First-principles data

- GaSrBO4 (Pnma, #62): PBEsol electron band mass 0.42 mₑ
- Al2Cu3AgCo2 (R3m, #160): SevenNet-l3i5 (machine-learned potential) G_VRH 26.22 GPa, Young's modulus (Voigt–Reuss–Hill average) 73.47 GPa, elastic tensor component C11 213.7 GPa, elastic tensor component C12 95.74 GPa, elastic tensor component C13 81.02 GPa, elastic tensor component C33 176.4 GPa
- K5BiO5 (C2/m): HSE06 theoretical VBM–CBM gap 2.19 eV
- Au5Pt (P-62m, #189): BEEF-vdW DOS near EF (about ±0.2 eV) 0.338 states/eV per atom